{"formula": "MgZr5In6", "sg": "P-1", "case": "neutral Zr vacancy (VZr) (next to 8 In, 1 Mg and 3 Zr), 24-atom simulation cell", "xc": "HSE", "density of states within about 0.4 eV of the Fermi energy [states/eV per atom]": 0.418}
{"formula": "V5CAs3", "sg": "P63/mcm", "case": "Mn substituting for V (8-fold site), 1 in 20", "xc": "r²SCAN+rVV10", "density of states within about 0.4 eV of the Fermi energy [states/eV per atom]": 0.703, "DOS spin polarization near EF [%]": 16.32, "net spin magnetisation per cell [Bohr magnetons]": 9.59, "max. atomic spin moment ms [Bohr magnetons]": 3.302}